Within HSE06+BSE, O6Sc2SnZn (R3) is found to have a R(589 nm) of 12.81 %.
PtSnSr (P213) (using the SrPtGe cell parameters) was studied in GGA-PBEsol, where its R(589 nm) equals 56.28 %, its index of refraction n for 589 nm light equals 2.691, its optical constant k at λ = 589 nm equals 3.316, its index of refraction n for 193 nm light equals 1.448 and its optical constant k at λ = 193 nm equals 1.492.
Within optPBE-vdW, ordered TiS0.5Se1.25Te0.25 (P3m1) (using the Zr4S2Se5Te cell parameters) is found to have a R(589 nm) of 34.64 %, an index of refraction n for 589 nm light of 2.591, an optical constant k at λ = 589 nm of 1.721, an index of refraction n for 193 nm light of 1.109 and an optical constant k at λ = 193 nm of 1.063.
Within r²SCAN, N4RuZr4 (I4/m) is found to have a R(589 nm) of 49.35 %, an index of refraction n for 589 nm light of 3.191, an optical constant k at λ = 589 nm of 2.763, an index of refraction n for 193 nm light of 2.021 and an optical constant k at λ = 193 nm of 1.785.
Within HSE, ordered Sr0.5Ca0.5Se2 (P4/nbm) (using the SrCaTe4 cell parameters) is found to have a R(589 nm) of 18.07 %, an index of refraction n for 589 nm light of 2.478, an optical constant k at λ = 589 nm of 0.000, an index of refraction n for 193 nm light of 2.276 and an optical constant k at λ = 193 nm of 1.679.
TiPdGe (Pnma) was studied in r²SCAN, where its R(589 nm) equals 55.07 %, its index of refraction n for 589 nm light equals 3.301, its optical constant k at λ = 589 nm equals 3.300, its index of refraction n for 193 nm light equals 1.599 and its optical constant k at λ = 193 nm equals 1.987.
Within BEEF-vdW, Pd5SeY (P4/mmm) is found to have a R(589 nm) of 49.23 %, an index of refraction n for 193 nm light of 1.188 and an optical constant k at λ = 193 nm of 1.870.
MnPt6In (P4/mmm) (+1.8% shear strain between [110] and [001]) was studied in GGA-PBEsol, where its R(589 nm) equals 62.45 %, its index of refraction n for 589 nm light equals 3.875, its optical constant k at λ = 589 nm equals 4.184, its index of refraction n for 193 nm light equals 1.791 and its optical constant k at λ = 193 nm equals 1.729.
Within v2-sregTM, CdNiOS (P4/nmm) is found to have a R(589 nm) of 30.89 %, an index of refraction n for 589 nm light of 2.033, an optical constant k at λ = 589 nm of 1.603, an index of refraction n for 193 nm light of 1.843 and an optical constant k at λ = 193 nm of 1.482.
Al3RuTi (P3m1) was studied in MS-PBEl, where its R(589 nm) equals 49.66 %, its index of refraction n for 589 nm light equals 3.355, its optical constant k at λ = 589 nm equals 2.773, its index of refraction n for 193 nm light equals 1.517 and its optical constant k at λ = 193 nm equals 2.466.
Within r²SCAN, ordered Hf0.5Zr0.5NbGa (P4/nmm) is found to have a R(589 nm) of 50.72 %, an index of refraction n for 589 nm light of 2.988, an optical constant k at λ = 589 nm of 2.889, an index of refraction n for 193 nm light of 2.009 and an optical constant k at λ = 193 nm of 1.981.
Within GGA-PBEsol, BeHg3Se2Te2 (Pmm2) is found to have a R(589 nm) of 35.60 %, an index of refraction n for 589 nm light of 3.536, an index of refraction n for 193 nm light of 1.629 and an optical constant k at λ = 193 nm of 2.171.